Calculated properties

| compound | space group | case | method | remark | result |
|---|---|---|---|---|---|
| C10H6N2O4 | P-1 | at 1.5 GPa | r²SCAN+D3(BJ) | - | longest distance from N to its first shell of neighbours 1.230 Å; change in volume -9.120 % |
| Bi4Au4Ba | I4/m | lattice parameters set to CaAu4Bi4 values | GGA-PBEsol | - | mean distance from the Ba site to its 8 nearest neighbours 3.213 Å |
| SnWTi2 | Cmcm | - | MACE-MPA-0 (machine-learned potential) | - | bulk modulus 167 GPa |
| In2AgPSe2 | I-4m2 | - | r²SCAN+rVV10 | doubtful: the gap is so narrow that the bands may be inverted | electron effective mass 0.05 m_e |